First-principles data

free-standing (100) slab of cubic (Fm-3m) HfO2 with 6 cation layers, H2O adsorbed on both faces, 2 per 25 Å² on each; HSE06 on r2SCAN+rVV10 geometries (remark: the same calculation in r2SCAN+rVV10 missed its lab check; the film left that phase as it relaxed, and what it became depends on the search; the bare film was held to its symmetry); ΔE per adsorbed H2O with respect to the clean film (negative when adsorption is favored): -2.386 eV
substrate-free Hf0.5Zr0.5O2 film 6 cation layers thick, cut parallel to the (110) plane of the tetragonal P42/nmc crystal, cations ordered in alternating Hf and Zr planes, 2 NH3 added to each face of the 26 Å² surface cell, Miller indices for a 3.6 × 3.6 × 5.2 Å cell; r2SCAN on r2SCAN+rVV10 geometries (remark: not checked against measurements; the bare film is only metastable; it may have no barrier to the lower form; only metastable); ΔE per adsorbed NH3 with respect to the clean film (negative when adsorption is favored): -0.800 eV
substrate-free ZrO2 film 8 cation layers thick, cut parallel to the (112) plane of the tetragonal P42/nmc crystal, indices based on a 3.6 × 3.6 × 5.2 Å unit cell, Cl substituted for 1 O per 37 Å² on each face, 2 Cl per O removed; r2SCAN+rVV10 (remark: not checked against measurements; the bare film is only metastable; it may have no barrier to the lower form; only metastable); E(products) − E(reactants) per O replaced by 2 Cl when the clean slab reacts with HCl and liberates H2O: -2.827 eV; ionization energy shift with respect to the bare film (referenced to the bulk band edge, average of both faces): 2.07 eV